{"compound": "Ge-doped wurtzite Zn0.67Mg0.33O with Ge on 4.17% of cation sites and charge-compensating vacancies on 4.17% of cation sites", "system": "stress-free, one quasi-random Zn28Mg16Ge2O48 cell", "method": "r2SCAN", "remark": "the same calculation in r2SCAN+rVV10 missed its lab check", "optical dielectric constant normal to the c-axis": 3.55, "ε_∞,∥": 3.61}
{"compound": "bare Rh(111)", "system": "ordered monolayer of the amine C10H6F17N (R-NH2 → RNH2*, R = 1H,1H,2H,2H-perfluorodecyl), 3.22 molecules per nm², 2 per cell", "method": "optB88-vdW on rev-vdW-DF2 geometries", "remark": "not checked against measurements; noisy by about 0.05 eV", "surface work function prior to functionalisation [eV]": 5.46}
{"compound": "hydroxylated α-Al2O3(0001), with 15.3 bridging OH per nm²", "system": "band of the Si-N stretch of N bonded to two C and Si (one mode per cell) at the reacting site before the step O-H* + O-SiMe2(NMe2)* → (O)2SiMe2* + HNMe2 (earlier: SiMe2(NMe2)2 binds at O-H and loses NMe2 as HNMe2), 1.4 nm² cell", "method": "PBEsol", "remark": "not checked against measurements; less sure, as it couples to atoms that were held; rough, from few k-points", "absolute IR intensity A per cell (E ∥ surface, both directions summed) [km/mol]": 0.5}
{"compound": "indium gallium oxide (amorphous, 3 In per 1 Ga)", "system": "O atom (bonded to 2 In and 2 Ga; 2.46 Å from the defect) at an O vacancy holding two H (charge +2; as one H on metal and a hydroxyl; the missing O was bonded to 3 In and 1 Ga; nearest metals Ga at 2.0 Å, In at 2.1 Å, In at 2.2 Å, In at 2.4 Å and In at 3.6 Å)", "method": "r2SCAN", "remark": "not checked against measurements; a learned potential made the glass; without the cell's charged background, about 0.2 eV higher per unit of positive charge; with the core hole its sign may differ", "initial-state oxygen 1s core-electron binding energy minus its mean value in the film without defects [eV]": 0.20, "change in the atom's initial-state O 1s binding energy on introducing the defect [eV]": 0.38}
{"compound": "two-step (AB) thermal ALD of W on single-crystal W(110), A = WF6, B = Zn(C2H5)2", "system": "doses: 10 Pa for 2 s then 100 Pa for 10 s, with 5 s purges", "method": "a mean-field microkinetic model on r2SCAN+rVV10//rev-vdW-DF2 (worse than guessing on published processes)", "remark": "this model missed its lab check; no growth of W, with solid C favoured; that may be false, as this functional puts deposition too far uphill", "net W gain per ALD cycle at a substrate temperature of 300 °C [atoms/nm²]": 0.00, "net W gain per ALD cycle at a substrate temperature of 400 °C [atoms/nm²]": 0.00}
{"compound": "hydroxylated m-HfO2(-111) slab with 2.3 singly coordinated and 2.3 bridge-bonded OH groups per nm² of surface", "system": "C atom (in C4H10Ga; bonded to 3 H and C; 2.0 Å above the adsorbate-free surface's top heavy atom) of the adsorbed product of the step O-H* + GaEt3 → O-GaEt2* + C2H6, coverage 0.76 per nm²", "method": "r2SCAN ΔSCF on r2SCAN+rVV10 geometries", "remark": "its lab check passed, but had no case like this; the product may have lower forms", "C 1s binding energy (referenced to the vacuum level of the adsorbate-free surface, calibrated to one measured line) [eV]": 289.54}
{"compound": "cleavage of the In–As bond by H3PO4 in water for the InCl2(H2O)-AsH2 cluster model of InAs", "system": "3 further explicit waters, etchant at 1 mol/L, a path on which the metal first binds the new group", "method": "PBE0-D3(BJ)/SMD//B3LYP-D4", "remark": "this method missed its lab check; includes the metal's uptake of water; the metal may hold too few waters", "Gibbs free energy of the product complex relative to the separated reactants at 25 °C [kJ mol⁻¹]": 22.7}
{"compound": "Ru(dmbd)(CO)3 adsorbed on Ru(10-15) precovered with 5.9 NH per nm²", "system": "1.69 nm² cell, dmbd: 2,3-dimethylbutadiene", "method": "rev-vdW-DF2", "remark": "this method missed its lab check on clean surfaces; the layer rearranges into a higher form than its reference, and a lower one may exist; an adsorbed state may be short-lived; the search may have missed a lower arrangement of the layer", "adsorption energy (negative values indicate binding) [eV]": -3.04}
{"compound": "AlH2(Me-amd) adsorbed on Al/Ni-terminated NiAl(110)", "system": "Me-amd: N,N'-dimethylacetamidinate", "method": "detailed balance with unit sticking on r2SCAN+rVV10//rev-vdW-DF2", "remark": "the same calculation in rev-vdW-DF2 missed its lab check on binding energies", "desorption rate constant at 400 °C, log10(k/s⁻¹)": -2.0}
{"compound": "amorphous Ga-Zn oxide (Ga:Zn = 1:2)", "system": "Ga atom (bonded to 4 O; 3.98 Å from the defect) at interstitial H (charge -1; as H on metal; nearest metals Zn at 1.6 Å, Zn at 1.7 Å, Zn at 2.9 Å, Zn at 3.1 Å and Ga at 3.2 Å)", "method": "r2SCAN", "remark": "not checked against measurements; a learned potential made the glass; usually not the lowest form at this charge; without the cell's charged background, about 0.2 eV higher per unit of positive charge; with the core hole its sign may differ", "initial-state gallium 1s core-electron binding energy minus its mean value in the film without defects [eV]": 0.26, "change in the atom's initial-state Ga 1s binding energy on introducing the defect [eV]": -0.02}
{"compound": "V_O near the Al2O3/GaAs(001) interface (As-terminated GaAs)", "system": "4.7 Å into the amorphous Al2O3 from interface 1, the upper As-terminated (001) face of GaAs against Al2O3, at a site bonded to 2 Al", "method": "HISS", "remark": "one site in one model; a lower structure may be missing; the same calculation in HSE06 missed its lab check", "U_eff (q = +1) [eV]": -0.69}
{"compound": "non-crystalline Si4O5N2", "system": "reaction Si-N + H2 → Si-H + H-N of one molecule with one Si-N bond, at one 1.74 Å bond picked as typical, with the attacked Si bonded to 2 O and 2 N, and the leaving N to 3 Si at angles of 115° and 126° to the bond, before the molecule comes", "method": "r2SCAN+rVV10", "remark": "a learned potential made the glass", "net Bader charge of the silicon atom under attack [e]": 3.20, "Bader charge q(N) of the leaving atom [e]": -2.33}
{"compound": "In-Ga-Zn oxide (amorphous, 2:1:3 metal atomic ratio)", "system": "Ga atom (bonded to 5 O; 3.60 Å from the defect) at an O vacancy (charge 0; the missing O was bonded to 2 In and 1 Zn; nearest metals In at 2.0 Å, Zn at 2.3 Å, In at 2.6 Å, Zn at 2.6 Å and In at 3.0 Å)", "method": "r2SCAN", "remark": "not checked against measurements; a learned potential made the glass; it may ionize in a larger cell; with the core hole its sign may differ", "initial-state gallium 1s core-electron binding energy minus its mean value in the film without defects [eV]": 0.08, "change in the atom's initial-state Ga 1s binding energy on introducing the defect [eV]": 0.01}
{"compound": "Ir(111) with one fcc-bound O atom per four top-layer Ir atoms (2×2 periodicity)", "system": "C atom (bonded to O and Co, and to Ir of the surface; one of 2 alike) of intact adsorbed dicobalt hexacarbonyl tert-butylacetylene, coverage 0.98 per nm²", "method": "r2SCAN+rVV10", "remark": "at best metastable, as a reacted form is lower", "d(C–O) [Å]": 1.18, "d(C–Co) [Å]": 1.87, "adsorbate–substrate bond distance d(C–Ir) [Å]": 2.05, "height above the topmost non-hydrogen atom of the adsorbate-free surface [Å]": 0.9}
{"compound": "gas-phase dissociative ionization e⁻ + PMe2(SMe) → PMe2 + SMe⁺ (rearranged) + 2 e⁻", "method": "B2GP-PLYP-D3(BJ)//ωB97X-D3(BJ)", "remark": "not checked against measurements", "0 K thermochemical threshold energy [eV]": 10.70}
{"compound": "(Bi, F) co-doped rutile TiO2 with 1 Bi replacing Ti and 1 F replacing O in 16 formula units", "system": "lowest arrangement found, stress-free, space group Fmm2, the ideal rutile cell's axes a ≤ b", "method": "LDA", "remark": "not checked against measurements; the rutile cell can't hold a distortion that may lower it; functionals disagree on whether it's polar; the cell is polar, so this may be a frozen ferroelectric's response; undoped rutile TiO2 comes out much too soft; includes local shifts around the defects", "formal-charge ionic polarization [μC/cm²]": 8.6}